SrSn3 (R-3m): theory against experiment

Lattice constant a: experiment: 6.94 Å (Mg3In type) | calculated: PBEsol 6.861 Å
Lattice constant c: experiment: 33.01 Å (Mg3In type) | calculated: PBEsol 32.88 Å